First-principles data

amorphous SiO<sub>2</sub> surface with an OH density of 4.1 nm⁻², reaction O-[C3H9Si]* + MoO2Br2 → O-MoO2Br* + [C3H9Si]Br at a full inhibitor layer of (dimethylamino)trimethylsilane (bound by SiMe3(NMe2) + H* → SiC3H9* + C2H7N; 2.8 per nm²), less one molecule per cell,, 1.45 nm² supercell, gas pressure 10 Pa
functional: transition-state theory on rev-vdW-DF2//r²SCAN+rVV10
remark: not checked against measurements; one patch of a glass that a learned potential made; the slab has a lower form; with estimated vibrations
log10 of the net rate per site in s⁻¹ at 250 °C, ignoring competing reactions: -13.0
log10 of the net rate per site in s⁻¹ at 400 °C, ignoring competing reactions: -10.3
log10 of the net rate per site in s⁻¹ at 550 °C, ignoring competing reactions: -8.4

bare Ru(0001), reaction Hf(NMe2)4 → C8H23HfN4* + H* (by C-H scission; Hf(NMe2)4 = tetrakis(dimethylamido)hafnium) at a full inhibitor layer of butanethiol (bound by BuSH → C4H9S* + ½ H2; 5.7 per nm²), 1.57 nm² cell, gas at 10 Pa
functional: transition-state theory on rev-vdW-DF2//r²SCAN+rVV10
remark: not checked against measurements; a surface atom is drawn up, over an unknown barrier; from a constrained structure, not a true saddle; the final products' energy is unknown; with estimated vibrations
log10 of the net rate per site in s⁻¹ at 150 °C, ignoring competing reactions: -62.2
log10 of the net rate per site in s⁻¹ at 250 °C, ignoring competing reactions: -51.6
log10 of the net rate per site in s⁻¹ at 350 °C, ignoring competing reactions: -44.4

amorphous TiO<sub>2</sub> surface with an OH density of 4.1 nm⁻², reaction Hf(NMe2)4 → Hf(NMe2)3* + NMe2* (Hf(NMe2)4 = tetrakis(dimethylamido)hafnium), 1.46 nm² supercell, gas pressure 10 Pa
functional: transition-state theory on rev-vdW-DF2//r²SCAN+rVV10
remark: this method missed its lab check on sticking probabilities; one patch of a glass that a learned potential made; the product can fall back, so it assumes a further step that takes 1 s; with estimated vibrations
log10 of the net rate per site in s⁻¹ at 150 °C, ignoring competing reactions: -5.1
log10 of the net rate per site in s⁻¹ at 250 °C, ignoring competing reactions: -6.8
log10 of the net rate per site in s⁻¹ at 350 °C, ignoring competing reactions: -8.7
log10 of the net rate per site in s⁻¹ at 450 °C, ignoring competing reactions: -10.2

Mo(110) (clean surface), reaction [C5H13O2Si]* + Hf(NMe2)4 → NMe2* + [C5H13O2Si]Hf(NMe2)3* (Hf(NMe2)4 = tetrakis(dimethylamido)hafnium) at a full inhibitor layer of trimethoxy(propyl)silane (bound by Si(nPr)(OMe)3 → SiC5H13O2* + CH2O* + ½ H2; 2.0 per nm²), 1.54 nm² supercell, gas pressure 10 Pa
functional: transition-state theory on r²SCAN+rVV10
remark: not checked against measurements; a product has no bond to the surface, and might desorb; an unconfirmed saddle; other bonds change too; with estimated vibrations
log10 of the net rate per site in s⁻¹ at 150 °C, ignoring competing reactions: -24.0
log10 of the net rate per site in s⁻¹ at 250 °C, ignoring competing reactions: -20.6
log10 of the net rate per site in s⁻¹ at 350 °C, ignoring competing reactions: -18.7

bare W(110), reaction Hf(OtBu)4 → Hf(OtBu)3* + OtBu* (Hf(OtBu)4 = tetrakis(tert-butoxo)hafnium) at a full inhibitor layer of ethanol (bound by EtOH → C2H5O* + ½ H2; 6.7 per nm²), less one molecule per cell,, 1.48 nm² cell, gas at 10 Pa
functional: transition-state theory on rev-vdW-DF2//r²SCAN+rVV10
remark: not checked against measurements; a higher saddle may lie on the way; a product has no bond to the surface, and might desorb; an inhibitor lifts off the surface, over an unknown barrier; from a constrained structure, not a true saddle; includes a rearrangement of the surface; the inhibitors move aside, over an unknown barrier; the product can fall back, so it assumes a further step that takes 1 s; the reference layer relaxed to a lower form; with estimated vibrations
log10 of the net rate per site in s⁻¹ at 150 °C, ignoring competing reactions: -31.5
log10 of the net rate per site in s⁻¹ at 250 °C, ignoring competing reactions: -29.6
log10 of the net rate per site in s⁻¹ at 350 °C, ignoring competing reactions: -28.3

amorphous Al<sub>2</sub>O<sub>3</sub> surface with an OH density of 7.2 nm⁻², reaction Mo(CO)6 → Mo(CO)5* + CO at a full inhibitor layer of aniline (bound by aniline + OH* → C6H6N* + H2O; 4.5 per nm²), 1.11 nm² supercell, gas pressure 10 Pa
functional: transition-state theory on optB88-vdW//r²SCAN+rVV10
remark: not checked against measurements; from a constrained structure, not a true saddle; one patch of a glass that a learned potential made; the final products' energy is unknown; the slab has a lower form; with estimated vibrations
log10 of the net rate per site in s⁻¹ at 150 °C, ignoring competing reactions: -88.3
log10 of the net rate per site in s⁻¹ at 250 °C, ignoring competing reactions: -71.5
log10 of the net rate per site in s⁻¹ at 350 °C, ignoring competing reactions: -60.1

bare TiN(100) slab, reaction Ru(tmm)(CO)3 → Ru(tmm)(CO)2* + CO* (Ru(tmm)(CO)3 = tricarbonyl(trimethylenemethane)ruthenium) at a full inhibitor layer of hexafluoroacetylacetone (enol) (bound by Hhfac → C5HO2F6* + ½ H2; 2.8 per nm²), less one molecule per cell,, 1.78 nm² supercell, gas pressure 10 Pa
functional: transition-state theory on rev-vdW-DF2//r²SCAN+rVV10
remark: not checked against measurements; its electronic state is in doubt; the inhibitors move aside, over an unknown barrier; the product can fall back, so it assumes a further step that takes 1 s; with estimated vibrations
log10 of the net rate per site in s⁻¹ at 150 °C, ignoring competing reactions: -23.8
log10 of the net rate per site in s⁻¹ at 250 °C, ignoring competing reactions: -21.8
log10 of the net rate per site in s⁻¹ at 350 °C, ignoring competing reactions: -20.5

β-Si3N4(0001) with 6.0 OH and 6.0 NH per nm², carrying the product of O-H* + Ru(tmm)(CO)3 → O-Ru(CO)3(tmm·H)*, reaction Ru(CO)3(tmm·H)* + H2 → Ru(CO)2(tmm·H)(H2)* + CO, 1.50 nm² supercell, gas pressure 10 Pa
functional: transition-state theory on optB88-vdW//r²SCAN+rVV10
remark: not checked against measurements; a lower path may exist; the ligand could probably leave far faster unaided; the slab has a lower form
log10 of the net rate per site in s⁻¹ at 150 °C, ignoring competing reactions: -6.8
log10 of the net rate per site in s⁻¹ at 250 °C, ignoring competing reactions: -4.4
log10 of the net rate per site in s⁻¹ at 350 °C, ignoring competing reactions: -2.8
log10 of the net rate per site in s⁻¹ at 450 °C, ignoring competing reactions: -1.6

hydroxylated m-ZrO<sub>2</sub>(-111) with 4.5 × 10¹⁴ bridging OH/cm², reaction C2H5O* → C2H4 + O* + H* at a full inhibitor layer of ethanol (bound by EtOH + OH* → C2H5O* + H2O; 4.5 per nm²), supercell area of 1.33 nm²
functional: transition-state theory on optB88-vdW//r²SCAN+rVV10
remark: r2SCAN+rVV10 missed its lab check on layers' densities and losses
log10 of the net rate per site in s⁻¹ at 150 °C, ignoring competing reactions: -7.0
log10 of the net rate per site in s⁻¹ at 250 °C, ignoring competing reactions: -3.2
log10 of the net rate per site in s⁻¹ at 350 °C, ignoring competing reactions: -0.6
log10 of the net rate per site in s⁻¹ at 450 °C, ignoring competing reactions: 1.2

Co(0001) (clean surface), reaction WCl5 → WCl4* + Cl*, 0.84 nm² supercell, gas pressure 10 Pa
functional: transition-state theory on rev-vdW-DF2//r²SCAN+rVV10
remark: this method missed its lab check on sticking probabilities; its electronic state is in doubt; the product can fall back, so it assumes a further step that takes 1 s
log10 of the net rate per site in s⁻¹ at 150 °C, ignoring competing reactions: 4.1
log10 of the net rate per site in s⁻¹ at 250 °C, ignoring competing reactions: 3.9
log10 of the net rate per site in s⁻¹ at 350 °C, ignoring competing reactions: 3.6
log10 of the net rate per site in s⁻¹ at 450 °C, ignoring competing reactions: 3.1

model of the native oxide film on cobalt, wurtzite CoO(0001) with bridging OH at a surface density of 5.7 nm⁻², reaction [C4H9S]* + HfCl4 → Cl* + [C4H9S]HfCl3 at a full inhibitor layer of butanethiol (bound by BuSH + OH* → C4H9S* + H2O; 5.7 per nm²), less one molecule per cell,, 1.40 nm² supercell, gas pressure 10 Pa
functional: transition-state theory on optB88-vdW//r²SCAN+rVV10
remark: not checked against measurements; from a constrained structure, not a true saddle; the constraint may raise the top; the products lie above the transition state; this method nearly closes the oxide's gap; with estimated vibrations
log10 of the net rate per site in s⁻¹ at 150 °C, ignoring competing reactions: -10.2
log10 of the net rate per site in s⁻¹ at 250 °C, ignoring competing reactions: -7.1
log10 of the net rate per site in s⁻¹ at 350 °C, ignoring competing reactions: -5.1

amorphous WO<sub>3</sub> with 4.1 OH/nm² (model of the native oxide on W), reaction O-H* + Ru(EtCp)2 → O-Ru(EtCp)* + EtCpH (Ru(EtCp)2 = bis(ethylcyclopentadienyl)ruthenium) at a full inhibitor layer of acetic acid (bound by AcOH + OH* → C2H3O2* + H2O; 3.4 per nm²), less one molecule per cell,, 1.46 nm² supercell, gas pressure 10 Pa
functional: transition-state theory on optB88-vdW//r²SCAN+rVV10
remark: not checked against measurements; from a constrained structure, not a true saddle; its electronic state is in doubt; one patch of a glass that a learned potential made; the separated products may be too high; with estimated vibrations
log10 of the net rate per site in s⁻¹ at 150 °C, ignoring competing reactions: -4.8
log10 of the net rate per site in s⁻¹ at 250 °C, ignoring competing reactions: -3.2
log10 of the net rate per site in s⁻¹ at 350 °C, ignoring competing reactions: -2.7

Cu(111) (clean surface), reaction HfCp(NMe2)3 → C11H22HfN3* + H* (by C-H scission; HfCp(NMe2)3 = (cyclopentadienyl)tris(dimethylamido)hafnium) at a full inhibitor layer of aniline (bound by aniline → C6H6N* + ½ H2; 5.4 per nm²), less one molecule per cell,, 1.48 nm² supercell, gas pressure 10 Pa
functional: transition-state theory on optB88-vdW//r²SCAN+rVV10
remark: not checked against measurements; a product has no bond to the surface, and might desorb; an unconfirmed saddle; with estimated vibrations
log10 of the net rate per site in s⁻¹ at 150 °C, ignoring competing reactions: -20.6
log10 of the net rate per site in s⁻¹ at 250 °C, ignoring competing reactions: -17.2
log10 of the net rate per site in s⁻¹ at 350 °C, ignoring competing reactions: -14.8

amorphous Ta<sub>2</sub>O<sub>5</sub> surface with an OH density of 4.7 nm⁻², reaction HfCp2Cl2 → Hf(C5H5)2Cl* + Cl* (HfCp2Cl2 = dichlorobis(cyclopentadienyl)hafnium), 1.27 nm² supercell, gas pressure 10 Pa
functional: transition-state theory on r²SCAN+rVV10
remark: this method missed its lab check on sticking probabilities; one patch of a glass that a learned potential made; the product can fall back, so it assumes a further step that takes 1 s; the slab has a lower form
log10 of the net rate per site in s⁻¹ at 150 °C, ignoring competing reactions: -1.8
log10 of the net rate per site in s⁻¹ at 250 °C, ignoring competing reactions: -2.6
log10 of the net rate per site in s⁻¹ at 350 °C, ignoring competing reactions: -4.5
log10 of the net rate per site in s⁻¹ at 450 °C, ignoring competing reactions: -5.9

aminated m-HfO<sub>2</sub>(001) (3.8 μ-NH<sub>2</sub> and 3.8 μ-OH per nm²), reaction aniline → NHPh* + H* (by N-H scission), 1.06 nm² supercell, gas pressure 10 Pa
functional: transition-state theory on rev-vdW-DF2//r²SCAN+rVV10
remark: this method missed its lab check on sticking probabilities; the product can fall back, so it assumes a further step that takes 1 s; the slab has a lower form; with estimated vibrations
log10 of the net rate per site in s⁻¹ at 150 °C, ignoring competing reactions: -9.7
log10 of the net rate per site in s⁻¹ at 250 °C, ignoring competing reactions: -10.5
log10 of the net rate per site in s⁻¹ at 350 °C, ignoring competing reactions: -11.0
log10 of the net rate per site in s⁻¹ at 450 °C, ignoring competing reactions: -11.4

Si(100)-(2×1), with one H on each dimer atom, reaction Si-H* + Mo(C6H6)2 → Si-Mo(C6H6)(C6H6·H)*, 1.18 nm² cell, gas at 10 Pa
functional: transition-state theory on optB88-vdW//r²SCAN+rVV10
remark: r2SCAN+rVV10 missed its lab check on sticking probabilities; a lower path may exist; a structure isn't fully relaxed; with estimated vibrations
log10 of the net rate per site in s⁻¹ at 150 °C, ignoring competing reactions: -16.1
log10 of the net rate per site in s⁻¹ at 250 °C, ignoring competing reactions: -12.9
log10 of the net rate per site in s⁻¹ at 350 °C, ignoring competing reactions: -10.6
log10 of the net rate per site in s⁻¹ at 450 °C, ignoring competing reactions: -9.3